Calculated properties

When Ga2Ba3Ge2 [No. 71] is calculated with HSEsol, the DOS near EF (about ±0.2 eV) is 0.283 states/eV per atom.

We ran DD-r2SCANH on C_N in InScN2 [No. 115] (1 out of 16) and found that its calculated largest gap near EF is 2.041 eV, its calculated HOMO-LUMO energy gap ΔEHL is 2.041 eV, its net magnetic moment of the simulation cell (spin only) is 1 Bohr magnetons and its maximum atom-resolved spin moment is 0.620 Bohr magnetons.

We ran HSE06 on an AuNiPt4(101) slab [No. 123] (10.7 Å thick film) and found that its E_vac − EF is 5.03 eV.

We ran r2SCAN on Ag_Zn in Zn3Pt2La [No. 191] (1 out of 18) and found that its a-axis length is 5.460 angstrom, its lattice parameter c is 4.229 angstrom, its mean distance between the dopant and its 8 nearest neighbours is 2.756 angstrom and its lattice volume change on a per-atom basis is 0.580 %.

We ran r2SCAN on the (11-20) surface of Ti4CrAlN2 [P-6m2] (4.4 Å film) and found that its surface formation energy is 2.43 J/m^2.

When a neutral vanadium-on-Ge antisite defect (site 1 of 2) in RuV12Ge3 [No. 47] (32 atoms per supercell) is calculated with HSE12, the DOS near EF (about ±0.4 eV) is 0.560 states/eV per atom.

We ran r2SCAN on the (110) surface of Rb3TaSe2Po2 [Fmm2] (17.0 Å film) and found that its E_vac − E_VBM is 4.92 eV.

We ran PBEsol+DMFT on V_Ru^{×} (next to 12 Ru) in CoRu3 [No. 187] (36 atoms per supercell) and found that its maximum PM-phase persistent d-shell moment is 0.703 Bohr magnetons and its largest instantaneous d-electron local moment is 1.663 Bohr magnetons.

We ran rMS-RPBEl on Ag3ScP2O8 [No. 12] and found that its CBM effective mass is 0.65 mₑ.

When V_In^{×} (site 2 of 4) in Ga4In4SSe7 [No. 8] (48 atoms per supercell) is calculated with r2SCAN+D3(BJ), the mean outward displacement of first-shell atoms from the defect site is -0.413 angstrom and the largest displacement of a host atom is 1.723 angstrom.

In the lab, bulk RhAsS (phase not stated) shows a band gap of 1.2 eV. We ran HSE06 on a RhAsS(010) slab [No. 31] (9.4 Å thick film) and found that its calculated band gap is 0.00 eV.

When GdKTe2 [No. 166] is calculated with r2SCAN, the maximum atom-resolved spin moment is 6.783 Bohr magnetons.

When a Mg8SiSn3(111) slab [No. 221] (3.8 Å thick film) is calculated with HSE06, the conduction band minimum below the vacuum level is 3.02 eV.

We ran LDA on a sheet of HfTiS2Se2 [Pm] (2 layers) (remark: doubtful) and found that its E_vac − EF is 5.77 eV.

When Cu_Ni in half-Heusler NiTiSb (1 out of 8) is calculated with PBEsol, the substitution energy E_sub is 1.48 eV.

When Pt_Pd (site 2 of 3) in Cu3Au2Pd3 [No. 47] (1 out of 12) is calculated with MACE-MPA-0 (machine-learned potential), the substitution energy E_sub is 0.11 eV.

We ran PBEsol on an Al2InZn2(100) slab [No. 139] (9.9 Å thick film) (remark: doubtful) and found that its DOS near EF (about ±0.2 eV) is 0.410 states/eV per atom.

We ran SG4 on an isolated sheet of Bi2Sb2Ga2Te9 [No. 12] (layer number N = 1) and found that its conduction band minimum below the vacuum level is 4.45 eV.

We ran r2SCAN on a (110) slab of RuB2 (thickness ~7 Å, P replacing the outermost B atoms) and found that its E_vac − EF is 5.08 eV.

We ran PBEsol on a neutral Hf-on-Te antisite in Hf3Te [P1] (32-atom cell) and found that its DOS near EF (about ±0.4 eV) is 0.745 states/eV per atom.

We ran LDA on Zn3CdS4 [No. 160] (remark: doubtful: it includes the strain energy of another functional's geometry) and found that its E_f is -0.83 eV per atom.

When GeSSe [No. 14] is calculated with HSE06+D3, the average nearest-neighbor distance around Ge (CN = 4) is 2.291 angstrom.

When the (100) surface of YNiGe2 [Cmcm] (4.0 Å film) is calculated with MACE-MPA-0 (machine-learned potential), the surface formation energy is 1.13 J/m^2.

We ran HSE06 on a Mo4C3(11-20) slab [No. 160] (7.5 Å thick film) and found that its DOS near EF (about ±0.2 eV) is 0.359 states/eV per atom.